rev-vdW-DF2 gives Rh(CH2CHCH2)(CO)2* → Rh(CO)2* + CH2CHCH2* on Rh(211) precovered with 7.5 O atoms/nm² (in-plane cell area 1.07 nm²) (remark: the layer rearranges into a higher form than its reference, and a lower one may exist) a transition-state Rh–C bond length for the bond being broken of 2.43 Å, a magnitude of the imaginary frequency at the transition state in the rigid-slab approximation of 94 1/cm, a Bader charge on the adsorbate in the transition state (net) of 0.08 e and a zero-point energy correction to the forward activation energy of -0.02 eV.